DFT results

We ran transition-state theory on optB88-vdW//r2SCAN+rVV10 on MoCl5 adsorbed on a full inhibitor layer of ethanol (bound by EtOH → C2H5O* + ½ H2; 5.7 per nm²), less one molecule per cell, on Ru (0001), bare (1.57 nm² cell, gas at 10 Pa) (remark: not checked against measurements; the inhibitors move aside, over an unknown barrier; with estimated vibrations) and found that its log10 of the equilibrium fractional coverage of the molecular (non-dissociated) precursor state at 400 °C, ignoring its reactions is 0.0.
When tetrakis(dimethylamido)hafnium adsorbed on a full inhibitor layer of butylamine (bound by BuNH2 → C4H10N* + ½ H2; 6.1 per nm²) on bare Cu(111) (1.48 nm² cell, gas at 10 Pa) is calculated with transition-state theory on optB88-vdW//r2SCAN+rVV10 (remark: not checked against measurements; with estimated vibrations), the log10 of the equilibrium fractional coverage of the molecular (non-dissociated) precursor state at 250 °C, ignoring its reactions is -9.8.
When Mo(CO)6 adsorbed on a full inhibitor layer of 1,2,4-triazole (bound by triazole → C2H3N3*; 2.7 per nm²), less one molecule per cell, on W (110), bare (1.48 nm² cell, gas at 10 Pa) is calculated with transition-state theory on r2SCAN+rVV10 (remark: not checked against measurements; with estimated vibrations), the log10 of the equilibrium fractional coverage of the molecular (non-dissociated) precursor state at 250 °C, ignoring its reactions is 0.0.
When MoO2Cl2 adsorbed on a full inhibitor layer of tris(dimethylamino)(methyl)silane (bound by SiMe(NMe2)3 + H* → SiC5H15N2* + C2H7N; 1.8 per nm²) on amorphous Al2O3 with 7.2 OH per nm² (1.11 nm² cell, gas at 10 Pa) is calculated with transition-state theory on optB88-vdW//r2SCAN+rVV10 (remark: not checked against measurements; one patch of a glass that a learned potential made; the slab has a lower form; with estimated vibrations), the log10 of the equilibrium fractional coverage of the molecular (non-dissociated) precursor state at 400 °C, ignoring its reactions is -4.6.
We ran transition-state theory on ωB97M-V//r2SCAN+rVV10 on (cyclopentadienyl)tris(dimethylamido)hafnium adsorbed on AlN(0001) with 3/4 ML NH₂ and 1/4 ML NH₃ on the top-layer Al atoms (1.00 nm² cell, gas at 10 Pa) (remark: not checked against measurements; the polar slab has an unscreened field) and found that its log10 of the equilibrium fractional coverage of the molecular (non-dissociated) precursor state at 250 °C, ignoring its reactions is -7.4.
When SnCl4 adsorbed on a-Si₃N₄ slab terminated by NH₂ (4.3 nm⁻²) and NH (4.3 nm⁻²) (1.16 nm² cell, gas at 10 Pa) is calculated with transition-state theory on optB88-vdW//r2SCAN+rVV10 (remark: not checked against measurements; one patch of a glass that a learned potential made; the slab has a lower form), the log10 of the equilibrium fractional coverage of the molecular (non-dissociated) precursor state at 250 °C, ignoring its reactions is -0.2.
We ran transition-state theory on rev-vdW-DF2//r2SCAN+rVV10 on HfI4 adsorbed on a full inhibitor layer of acetic acid (bound by AcOH + OH* → C2H3O2* + H2O; 3.4 per nm²) on amorphous SiO₂ with 4.1 OH/nm² (1.45 nm² cell, gas at 10 Pa) (remark: not checked against measurements; one patch of a glass that a learned potential made; the slab has a lower form; with estimated vibrations) and found that its log10 of the equilibrium fractional coverage of the molecular (non-dissociated) precursor state at 250 °C, ignoring its reactions is -2.5.
We ran transition-state theory on r2SCAN+rVV10 on pyridine adsorbed on clean (001) surface of C54-TiSi₂ (1.57 nm² cell, gas at 10 Pa) (remark: not checked against measurements; the slab has a lower form) and found that its log10 of the equilibrium fractional coverage of the molecular (non-dissociated) precursor state at 250 °C, ignoring its reactions is -0.1.
When tetrakis(dimethylamido)hafnium adsorbed on a full inhibitor layer of trimethoxy(phenyl)silane (bound by SiPh(OMe)3 + H* → SiC8H11O2* + CH4O; 2.5 per nm²), less one molecule per cell, on amorphous HfO₂ with 6.7 OH/nm² (1.19 nm² cell, gas at 10 Pa) is calculated with transition-state theory on r2SCAN+rVV10 (remark: not checked against measurements; one patch of a glass that a learned potential made; the reference layer relaxed to a lower form; with estimated vibrations), the log10 of the equilibrium fractional coverage of the molecular (non-dissociated) precursor state at 250 °C, ignoring its reactions is -6.7.
When tricarbonyl(trimethylenemethane)ruthenium adsorbed on a full inhibitor layer of ethanol (bound by EtOH → C2H5O* + ½ H2; 5.4 per nm²) on Co (0001), bare (1.47 nm² cell, gas at 10 Pa) is calculated with transition-state theory on rev-vdW-DF2//r2SCAN+rVV10 (remark: not checked against measurements; with estimated vibrations), the log10 of the equilibrium fractional coverage of the molecular (non-dissociated) precursor state at 250 °C, ignoring its reactions is -11.6.
When HfCl4 adsorbed on a full inhibitor layer of butanal (bound by butanal + H* → C4H9O*; 3.0 per nm²), less one molecule per cell, on hydroxylated monoclinic ZrO2(-111), with 4.5 bridging OH per nm² (1.33 nm² cell, gas at 10 Pa) is calculated with transition-state theory on HSE06-D3(BJ)//r2SCAN+rVV10 (remark: not checked against measurements; with estimated vibrations), the log10 of the equilibrium fractional coverage of the molecular (non-dissociated) precursor state at 250 °C, ignoring its reactions is 0.0.
We ran transition-state theory on rev-vdW-DF2//r2SCAN+rVV10 on WF6 adsorbed on pristine TiN(100) (1.16 nm² cell, gas at 10 Pa) (remark: not checked against measurements) and found that its log10 of the equilibrium fractional coverage of the molecular (non-dissociated) precursor state at 250 °C, ignoring its reactions is 0.0.
When bis(acetylacetonato)dioxomolybdenum adsorbed on amorphous TiO2 with 4.1 OH per nm² (1.46 nm² cell, gas at 10 Pa) is calculated with transition-state theory on rev-vdW-DF2//r2SCAN+rVV10 (remark: not checked against measurements; a lower, reacted state exists; one patch of a glass that a learned potential made), the log10 of the equilibrium fractional coverage of the molecular (non-dissociated) precursor state at 250 °C, ignoring its reactions is -2.8.
We ran transition-state theory on HSE06-D3(BJ)//r2SCAN+rVV10 on HfCl4 adsorbed on (0001)-oriented 4H-SiC whose topmost Si atoms each carry one OH (0.98 nm² cell, gas at 10 Pa) (remark: not checked against measurements; on the hexagonally stacked one of this polytype's two terraces) and found that its log10 of the equilibrium fractional coverage of the molecular (non-dissociated) precursor state at 250 °C, ignoring its reactions is -2.2.